Calculations on the C12H6Li2O4(111) surface (P21/c, monoclinic) (terminated by O (out of HC3O), with 2 H, HC3 (out of HC3O) and H beneath, from the bulk band edges) with HSE06 yield an ionization potential of 6.61 eV. Calculations on substitutional S adjacent to Ni at an interstitial site in diamond cubic Si with HSE06 yield a pair binding energy (Fermi level at the valence band maximum, energy cost of separating the pair) of 0.14 eV, a pair binding energy (Fermi level in the middle of the gap, energy cost of separating the pair) of 0.23 eV and a pair binding energy (neutral defects, energy cost of separating the pair) of 0.56 eV. Calculations on Sr2NiCu (R3m) with r2SCAN+rVV10 yield an exfoliation energy (E_exf) of 47.4 meV/Å^2, an E_exfoliation of 179 meV atom⁻¹, a single-layer electronic density of states at the Fermi energy of 0.66 per eV per atom, a work function W of the 2D sheet of 2.84 eV and a monolayer total magnetic moment of 0.55 μB per formula unit. Calculations on the cubic CaTiO3(100) surface (Pm-3m, cubic) (TiO2-terminated, with CaO beneath, from the bulk band edges) with r2SCAN yield an ionization potential of 5.88 eV. With HSE06, we obtain for the ordered Sr0.2Ca0.8O(101) surface (C2/m, monoclinic) (SrCa4O5-terminated, with SrCa4O5 beneath, from the bulk band edges) an electron affinity χ of -0.29 eV. Calculations on the dilute limit of P doping in Co2Ge (Pnma, orthorhombic) with r2SCAN (remark: it replaces Ge) yield an E_sol at the solubility limit of 0.21 eV and a solute misfit volume of -3.2 Å³ per solute atom. With r2SCAN with HSE06 band edges, we obtain for a vacant Be site in ZnBe2Se3 (Cc, monoclinic) (site 4a at 0.0 0.25 0.5, in the growth that favours it most) a formation energy (charge +2, Fermi level at VBM) of 2.19 eV, a formation energy (charge -1, Fermi level at VBM) of 2.52 eV and a formation energy (charge -2, Fermi level at VBM) of 3.86 eV. Calculations on the (010) surface of monoclinic Cu2GeS3 (Cc) (ending in CuGeS2 over Cu2S2) with r2SCAN yield a displacement of surface germanium atoms away from the middle of the slab of -0.47 Å, a displacement of surface copper atoms away from the middle of the slab of -0.51 Å and a displacement of surface sulfur atoms away from the middle of the slab of 0.19 Å. Calculations on Pb2Mn3O8 (C2/m, monoclinic) with r2SCAN+U+rVV10 yield a net magnetization of 0.69 Bohr magnetons per atom. With HSE06, we obtain for a vacant Sn site in ordered MgSn0.5Ge0.5N2 (Pmn21, orthorhombic) (remark: further charges may be stable) a trap level Et − Ev (+1/0) of 1.96 eV, a donor ionization energy (+1/0) of 0.77 eV, a trap level Et − Ev (0/−2) of 2.30 eV and a trap depth Ec − Et (0/−2) of 0.43 eV. Calculations on P on N's site in MgB9N (R-3m) (in the growth that favours it most) with r2SCAN with HSE06 band edges yield a defect formation energy E^f for a mid-gap Fermi level of 1.85 eV. With r2SCAN, we obtain for the L21 Co2TiSi(110) surface (Co2TiSi-terminated, with Co2TiSi beneath) a m_loc of the uppermost Co sites of 0.79 Bohr magnetons. Calculations on the Ba2SnS3F2(001) surface (Pnma, orthorhombic) (terminated by 2 S, with half a layer of Ba and S beneath, from the bulk band edges) with HSE06 yield an ionization potential of 5.48 eV. With HSE06, we obtain for the luzonite-type In0.25Ga0.75P(100) surface (terminated by half a layer of Ga, with 2 P beneath, from the bulk band edges) an ionization potential of 5.32 eV. Calculations on the (110) surface of CsCl-type LaZn (Pm-3m) (ending in LaZn over LaZn) with r2SCAN yield a displacement of surface lanthanum atoms away from the middle of the slab of 0.04 Å and a displacement of surface zinc atoms away from the middle of the slab of -0.27 Å. Calculations on a random alloy of Sr0.75Ca0.25Ta2O6 (Pnma) with r2SCAN yield an E_mix of 3.1 meV atom⁻¹, a ΔH_mix/[x(1 − x)] of 0.150 eV per shared site, a ρ of 7.58 g/cc and a relative volume deviation from Vegard's law of 0.1 %.